| Compound | Symmetry | Case | Theory | Remark | Result |
|---|---|---|---|---|---|
| amorphous Ga-Zn oxide (Ga:Zn = 2:1) | - | Zn atom (bonded to 4 O; 3.64 Å from the defect) at interstitial H (charge -1; as H on metal; nearest metals Ga at 1.5 Å, Ga at 2.6 Å, Ga at 2.8 Å, Ga at 3.1 Å and Zn at 3.1 Å) | DFT-r2SCAN | not checked against measurements; a learned potential made the glass; usually not the lowest form at this charge; includes a lasting rearrangement of the glass; without the cell's charged background, about 0.2 eV higher per unit of positive charge; with the core hole its sign may differ | ΔEB(Zn 1s, initial state) with respect to the pristine-film Zn average -0.41 eV; initial-state contribution to the Zn 1s binding energy shift, referenced to the same atom with no defect present -0.02 eV |
| reaction dmap* → CH3CHCH2N(CH3)CH3* + O* on Al/Cu-terminated θ-CuAl2(101) | - | dmap: 1-dimethylamino-2-propoxide | rev-vdW-DF2 | not checked against measurements | reaction energy with each species adsorbed separately -0.69 eV |
| clean ZrN(100) surface | - | ordered monolayer of the carboxylic acid C11H5F17O2 (R-COOH → RCOO* + ½ H2, R = 1H,1H,2H,2H-perfluorodecyl), 3.82 molecules/nm², 2 per cell | optB88-vdW on rev-vdW-DF2 geometries | not checked against measurements; noisy by about 0.05 eV | WF of the uncoated surface 2.70 eV |
| amorphous In-Ga-Zn oxide (In:Ga:Zn = 1:4:1) | - | Ga atom (bonded to 5 O; 3.63 Å from the defect) at an O vacancy holding one H (charge -1; as H on metal; the missing O was bonded to 1 In and 2 Ga; nearest metals In at 1.8 Å, Ga at 1.8 Å, Ga at 2.4 Å, Ga at 3.2 Å and Ga at 3.3 Å) | HSE06 on r²SCAN geometries | such values missed their lab check; a learned potential made the glass; metals trap two of the electrons, and in HSE06 such forms are almost never as stable as charge +1 | ⁷¹Ga NMR quadrupolar coupling parameter C_Q -16.7 MHz |
| pristine Co(0001) | - | band of the in-plane vibration of H bonded to three Co (the lower in wavenumber of 2 such; one mode per cell) at the reacting site after the step EtSH → SEt* + H* (EtSH dissociates at a bond to H), cell covering 0.8 square nanometres | DFT-PBEsol | not checked against measurements; the product may have lower forms | out-of-plane IR intensity per cell 0.0 km/mol |
| intermediate 2 for water attack cleaving the Si–Ge bond of Si(OH)3–Ge(SiH3)3, a cluster model of SiGe, in aqueous solution | - | 3 further explicit waters, in pure water, associative path; at this point: with the bond broken and a new group on the center | ωB97M-V/SMD//B3LYP-D4 | - | IAO charge on the central Si atom 1.96 e; intrinsic atomic orbital (IAO) charge of the departing germanium -0.62 e |
| amorphous In-Zn oxide (In:Zn = 1:2) | - | O atom (bonded to 2 In and 2 Zn; to 1 In and 3 Zn without the defect; 3.72 Å from the defect) at interstitial H (charge +1; as a hydroxyl; nearest metals Zn at 2.3 Å, In at 2.7 Å, Zn at 2.8 Å, In at 2.9 Å and Zn at 3.0 Å) | DFT-r2SCAN | such values missed their lab check; a learned potential made the glass; includes a lasting rearrangement of the glass | ¹⁷O quadrupole coupling constant (C_Q) 3.99 MHz; quadrupolar asymmetry parameter ηQ 0.73 |
| first transition state in the aqueous cleavage of the Si-C bond of Si(OH)2F-CH3 (a cluster model of a low-k organosilicate) by two HF | - | 3 further explicit waters, etchant at 1 mol/L, its parts already together, associative path; at this point: Si-F forms | B3LYP-D4/C-PCM | - | Si–C distance to the leaving group 1.848 angstrom; modulus of the imaginary frequency ωi 145 cm^-1; Si-F distance (forming bond) 2.261 angstrom; angle between the incoming and leaving groups at the reaction center 83 ° |
| MgO | Fm-3m | interstitial S, in the lowest form on its migration path | DFT-HSE06 | a rival form or path lies close; not checked against measurements | lowest eigenvalue of the elastic dipole tensor in charge state +2, with the Fermi level at the VBM (positive for lattice expansion) 19.4 eV; middle eigenvalue of the elastic dipole tensor, charge state +2, EF at the valence band maximum (positive for lattice expansion) 34.9 eV; maximum principal elastic dipole, charge +2, EF − E_VBM = 0 (positive for expansion) 39.6 eV |
| perovskite-type SrHfO3 in which zinc replaces 1 of the hafnium atoms and lanthanum replaces 2 of the strontium atoms in 8 formula units | - | zero-stress geometry in P1, lowest-energy atomic arrangement found, axes chosen so that apc ≤ bpc ≤ cpc | DFT-PBEsol | the same calculation in r2SCAN+rVV10 missed its lab check | a-axis soft-mode frequency 127 cm^-1; soft-mode frequency along the b axis 226 cm^-1; c-axis soft-mode frequency 213 cm^-1; Δε_soft/ε_ion along a 0.17; soft-mode dielectric strength normalised to the sum over all polar phonons (E ∥ b) 0.13; soft-mode fraction of the ionic dielectric constant along c 0.07 |
| zinc-blende GaAs | F-43m, #216 | As-on-Ga antisite defect neighboring a Sn substitutional on Ga (As_{Ga}–Sn_{Ga}), charge 0, spin 1/2, about Cs symmetry, nucleus: As with 2 Ga at 2.45 Å and 1 Sn at 2.57 Å, 3.24 Å from the atom with the most spin | DFT-HSE06 | the isotropic part lacks core polarization; in a test radical the isotropic part was over 25% off the all-electron value | smallest-magnitude principal value of the ⁷⁵As hyperfine tensor 95.6 MHz; principal HFCC A(⁷⁵As), intermediate in magnitude 95.9 MHz; largest-magnitude principal value of the ⁷⁵As hyperfine tensor 105 MHz |
| hydroxylated anatase TiO2 (001) facet with 4.7 singly coordinated OH groups per nm² | - | Zr atom (bonded to 4 Cl, and to 3 O of the surface) of intact adsorbed ZrCl4, adsorbate coverage of 0.78 per nm² | r²SCAN+rVV10 | the real surface's full reconstruction is left out | Zr-Cl bond length (min) 2.40 angstrom; maximum bond distance r_max(Zr–Cl) 2.66 angstrom; smallest r(Zr–O) to a substrate atom 2.12 angstrom; maximum Zr–O bond distance to the substrate 2.20 angstrom; perpendicular height above the outermost heavy atom of the adsorbate-free substrate 0.4 angstrom |